Calculated properties

Formula  Space group  System  Functional  Remark  Result
tetragonal Pt₇Co₂Fe₃  P-4m2  -  PBEsol  -  density of states within about 0.4 eV of the Fermi level 0.865 states/eV per atom; spin polarisation near the Fermi level -35.67 %; largest spin moment on one atom 3.053 μB
orthorhombic Co₂Si  -  spin-polarized, FM  r²SCAN+rVV10  -  density of states within about 0.4 eV of the Fermi level 0.636 states/eV per atom; spin polarisation near the Fermi level -37.41 %; largest spin moment on one atom 1.084 μB
orthorhombic VGaLiS₄  Imma  -  PBE  -  density of states within about 0.4 eV of the Fermi level 0.443 states/eV per atom; spin polarisation near the Fermi level 77.36 %; largest spin moment on one atom 1.065 μB
TiMo2SnS8  C2/m  +0.8% biaxial strain in the (001) plane  BLYP  -  density of states within about 0.4 eV of the Fermi level 0.520 states/eV per atom
WVO4  P2/m  +0.75% uniaxial strain along [001]  PBE  -  density of states within about 0.4 eV of the Fermi level 0.467 states/eV per atom; largest spin moment on one atom 1.310 μB; energy relative to the unstrained cell 0.343 meV/atom; uniaxial stress, positive in tension 1.360 GPa
tetragonal Ni₂Co₃Si₁₀  I4/mmm  under biaxial strain of -2.4% in the (110) plane  PBE  -  density of states within about 0.4 eV of the Fermi level 0.220 states/eV per atom; energy relative to the unstrained cell 9.900 meV/atom; mean in-plane stress, positive in tension -5.188 GPa
orthorhombic ordered VW₀.₅Mo₀.₅Te₄  Pmm2  under biaxial strain of +1.5% in the (010) plane  LDA+SOC  doubtful  density of states within about 0.4 eV of the Fermi level 0.548 states/eV per atom
orthorhombic MoTiS₅  Pmn2₁  4 GPa  TPSS  -  density of states within about 0.4 eV of the Fermi level 0.552 states/eV per atom
tetragonal Nb₂CdSe₆  P4₂/mnm  in the unit cell of ZnNb₂Se₆  PBE  -  density of states within about 0.4 eV of the Fermi level 0.458 states/eV per atom
monoclinic Hf₃C₂N  C2/m  under biaxial strain of +1.5% in the (010) plane  vdW-DF-C09  -  density of states within about 0.4 eV of the Fermi level 0.199 states/eV per atom
MnRu3  P4/mmm  -  PBEsol  -  density of states within about 0.4 eV of the Fermi level 1.064 states/eV per atom; largest spin moment on one atom 2.453 μB
SbB7N8  P-6m2  -  r2SCAN  -  density of states within about 0.4 eV of the Fermi level 0.109 states/eV per atom